First-principles data

ordered Sc0.5Ga0.5N (space group R-3m), neutral N-site vacancy, relative to the pure elements, supercell of 28 atoms by MACE-MPA-0 (machine-learned potential) -> formation energy E_f 2.99 eV
AuCu3Sn4 (space group P-3m1), (10-10) surface, 7.2 Å film by r²SCAN -> calculated Eg 0.00 eV
SrPtAs (space group P63/mmc), (11-20) surface, 8.4 Å film by LDA -> work function Φ 3.95 eV
LiAuSn2 (space group P-3m1) by PBEsol -> near-Fermi-level density of states (DOS, window half-width ≈ 0.4 eV) 0.360 states/eV per atom
WSeS (space group C2/m), sheet, 3 layers by PBE+D3(BJ) -> electron affinity (EA) 3.86 eV
HfPtSe3Te (space group P3m1), Y replacing Hf, 1 out of 4 by PBE+D3(BJ) -> near-Fermi-level density of states (DOS, window half-width ≈ 0.4 eV) 0.168 states/eV per atom
Pb4SnSe4Te (space group R3m) by MACE-MPA-0 (machine-learned potential) -> ΔHf -0.52 eV atom⁻¹
LiMg2Pt (space group Fm-3m), neutral Mg-site vacancy, relative to the pure elements, supercell of 32 atoms by optB88-vdW (remark: doubtful: it includes the strain energy of another functional's geometry) -> formation energy E_f 0.87 eV
Ga2B2N2SbAs (space group Pm) by vdW-DF-cx (remark: doubtful: it includes the strain energy of another functional's geometry) -> ΔHf -0.19 eV atom⁻¹
Ag by EAM (force field) -> longitudinal wave speed cL in a polycrystal 3.707 km s⁻¹, transverse sound velocity vt of the polycrystalline aggregate 1.688 km s⁻¹, Debye temperature from elastic constants 219.9 K; vs measured: longitudinal speed of sound 3.6 km/s (approximate), transverse speed of sound 1610 m/s, or 1.61 km/s (298 K), Debye temperature 215 K (fcc)
Pt2Ga3 (space group P-3m1), (0001) surface, 15.8 Å film by r²SCAN -> work function Φ 4.50 eV
BiSb3Se2Te4 (space group R3m), Sn substituting for Sb (site 3 of 3), 16.7% Sn by PBE+D3(BJ) -> unit-cell parameter a 4.202 Å, c-axis lattice parameter 58.69 Å, mean dopant-site bond length (CN = 6) 3.001 Å, ΔV/V (per-atom volumes) -0.721 %